Computed values

ZnRh₂Ta in Fm3̄m, cubic by DFT-r2SCAN -> cell volume per atom 14.6 Å^3/atom
SrS in P6₃/mmc, hexagonal by DFT-PBEsol -> lowest zone-center optical phonon frequency (negative if imaginary) 78.83 cm^-1, mean phonon thermal conductivity κ_ph at a temperature of 300 K 7.346 W/(m K), in-plane (⊥ c) lattice thermal conductivity at 300 K 7.400 W/(m K), c-axis phonon thermal conductivity κ_ph at T = 300 K 7.238 W/(m K), κ_l,avg (300 K, no isotope scattering) 7.387 W/(m K)
InAg₄Au in P3m1, trigonal by r2SCAN+SOC -> calculated energy band gap 0.00 eV
MoRb₂F₄Br₂ in I4/mmm, tetragonal by DFT-r2SCAN -> theoretical density 3.893 g/cc, average nearest-neighbour interatomic distance 2.394 Å, a-axis lattice constant 6.909 Å, average distance from the F site to its first coordination shell 1.935 Å
Cd₂Si₂P₃As in C2, monoclinic by DFT (LDA) -> ΔH_f -0.18 eV per atom
SrBa₂As₂ in P3̄m1, trigonal by PBEsol+D3(BJ) -> average electron effective mass 0.36 m0
NbHf₃C₂N₂ in P6̄m2, hexagonal by DFT (LDA) -> N(E) within ~0.2 eV of E_F 0.244 states/eV per atom
Ca₄AsP₁₁ in P1, triclinic, (100) biaxial strain, ε = -1% by DFT-r2SCAN -> static dielectric constant ε_0 17.3
L12 CoNi₃ in Pm3̄m, cubic by HISS -> lowest zone-center optical phonon frequency (negative if imaginary) 220.2 cm^-1
Al₂GaN₃ in Imm2, orthorhombic by r2SCAN+rVV10 -> ΔH_f -1.34 eV per atom
CdCa₂AsSb in Cmc2₁, orthorhombic by DFT-r2SCAN -> calculated energy band gap 1.12 eV
Ca₂SbI in R3̄m, rhombohedral by revTPSS -> calculated E_g^dir 1.599 eV